Calculated properties

| compound | symmetry | case | method | remark | result |
|---|---|---|---|---|---|
| gallium nitride (GaN) | - | substitutional Ag on the Ga site (Ag_Ga), ground-state configuration in each charge state | HSE | a doubtful electronic state; not checked against measurements | CTL (-1/-2) referenced to the valence band edge, cell volume changed hydrostatically by -1.5% 1.936 eV; CTL (-1/-2) referenced to the valence band edge, cell volume changed hydrostatically by +1.5% 1.872 eV; Fermi level above EV at which the stable charge state changes between -1 and -2, with +2% biaxial strain in the (001) plane 1.856 eV; Fermi level above EV at which the stable charge state changes between -1 and -2, for the lowest-energy defect orientation at +1% strain under uniaxial stress along [100] 1.888 eV |
| beta-Si3N4 | - | C-vacancy pair (C_N–v_N), ground-state configuration in each charge state | HSE | the supercell may bias an open shell's anisotropy; not checked against measurements | CTL (0/-1) referenced to the valence band edge, cell volume changed hydrostatically by -1.5% 3.514 eV; CTL (0/-1) referenced to the valence band edge, cell volume changed hydrostatically by +1.5% 3.509 eV; Fermi level above EV at which the stable charge state changes between 0 and -1, with -2% biaxial strain in the (001) plane 3.519 eV; Fermi level above EV at which the stable charge state changes between 0 and -1, with +2% biaxial strain in the (001) plane 3.520 eV; Fermi level above EV at which the stable charge state changes between 0 and -1, for the lowest-energy defect orientation at -1% strain under uniaxial stress along [100] 3.404 eV; Fermi level above EV at which the stable charge state changes between 0 and -1, for the lowest-energy defect orientation at +1% strain under uniaxial stress along [100] 3.384 eV |
| Si | - | Rh on a lattice site (Rh_Si), ground-state configuration in each charge state | HSE | the spin is unsure | CTL (0/-1) referenced to the valence band edge, cell volume changed hydrostatically by -1.5% 0.868 eV; CTL (0/-1) referenced to the valence band edge, cell volume changed hydrostatically by +1.5% 0.902 eV; ε(0/-1) − E_VBM at -2% (001) biaxial strain, lowest-energy orientation 0.659 eV; ε(0/-1) − E_VBM at +2% (001) biaxial strain, lowest-energy orientation 0.667 eV; Fermi level above EV at which the stable charge state changes between 0 and -1, for the lowest-energy defect orientation at -1% strain under uniaxial stress along [110] 0.779 eV; Fermi level above EV at which the stable charge state changes between 0 and -1, for the lowest-energy defect orientation at +1% strain under uniaxial stress along [110] 0.791 eV |
| monoclinic HfO2 | P21/c | C on O's site next to Ti on Hf's site, in its lowest form at each charge | HSE | its two charges lie on unlike sites or axes; not checked against measurements | CTL (+2/-2) referenced to the valence band edge, cell volume changed hydrostatically by -1.5% 3.227 eV; CTL (+2/-2) referenced to the valence band edge, cell volume changed hydrostatically by +1.5% 3.183 eV; Fermi level above EV at which the stable charge state changes between +2 and -2, with -2% biaxial strain in the (001) plane 3.282 eV; Fermi level above EV at which the stable charge state changes between +2 and -2, with +2% biaxial strain in the (001) plane 3.177 eV; ε(+2/-2) − E_VBM under [100] uniaxial stress at -1% strain 3.221 eV; ε(+2/-2) − E_VBM under [100] uniaxial stress at +1% strain 3.175 eV |
| indium gallium zinc oxide (InGaZnO4) | P2/m, monoclinic | Li-W pair (Li_Zn–W_In), cations ordered, energetically most favourable configuration at each charge | HSE | the supercell may bias an open shell's anisotropy; not checked against measurements | CTL (+1/0) referenced to the valence band edge, cell volume changed hydrostatically by -1.5% 2.968 eV; Fermi level above EV at which the stable charge state changes between +1 and 0, with -2% biaxial strain in the (001) plane 3.168 eV; ε(+1/0) − E_VBM under [100] uniaxial stress at -1% strain 3.040 eV; ε(+1/0) − E_VBM under [100] uniaxial stress at +1% strain 2.980 eV |
| alpha-Al2O3 | - | C-H pair (C_O–H_i), ground-state configuration in each charge state | HSE | the supercell may bias an open shell's anisotropy; not checked against measurements | CTL (0/-1) referenced to the valence band edge, cell volume changed hydrostatically by -1.5% 3.663 eV; CTL (0/-1) referenced to the valence band edge, cell volume changed hydrostatically by +1.5% 3.583 eV; Fermi level above EV at which the stable charge state changes between 0 and -1, with -2% biaxial strain in the (001) plane 3.729 eV; Fermi level above EV at which the stable charge state changes between 0 and -1, with +2% biaxial strain in the (001) plane 3.335 eV; Fermi level above EV at which the stable charge state changes between 0 and -1, for the lowest-energy defect orientation at -1% strain under uniaxial stress along [100] 3.656 eV; Fermi level above EV at which the stable charge state changes between 0 and -1, for the lowest-energy defect orientation at +1% strain under uniaxial stress along [100] 3.588 eV |
| bixbyite In2O3 | Ia-3, cubic | interstitial F atom (F_i), ground-state configuration in each charge state | HSE | the supercell may bias an open shell's anisotropy; not checked against measurements | CTL (0/-1) referenced to the valence band edge, cell volume changed hydrostatically by -1.5% 0.961 eV; CTL (0/-1) referenced to the valence band edge, cell volume changed hydrostatically by +1.5% 1.009 eV; ε(0/-1) − E_VBM at -2% (001) biaxial strain, lowest-energy orientation 1.003 eV; ε(0/-1) − E_VBM at +2% (001) biaxial strain, lowest-energy orientation 1.061 eV; Fermi level above EV at which the stable charge state changes between 0 and -1, for the lowest-energy defect orientation at -1% strain under uniaxial stress along [110] 0.986 eV; Fermi level above EV at which the stable charge state changes between 0 and -1, for the lowest-energy defect orientation at +1% strain under uniaxial stress along [110] 1.015 eV |
| aluminum nitride (AlN) | - | C-H pair (C_N–H_i), ground-state configuration in each charge state | HSE | not checked against measurements | CTL (+1/0) referenced to the valence band edge, cell volume changed hydrostatically by -1.5% 0.484 eV; CTL (+1/0) referenced to the valence band edge, cell volume changed hydrostatically by +1.5% 0.515 eV; Fermi level above EV at which the stable charge state changes between +1 and 0, with -2% biaxial strain in the (001) plane 0.516 eV; Fermi level above EV at which the stable charge state changes between +1 and 0, with +2% biaxial strain in the (001) plane 0.474 eV; Fermi level above EV at which the stable charge state changes between +1 and 0, for the lowest-energy defect orientation at -1% strain under uniaxial stress along [100] 0.510 eV; Fermi level above EV at which the stable charge state changes between +1 and 0, for the lowest-energy defect orientation at +1% strain under uniaxial stress along [100] 0.496 eV |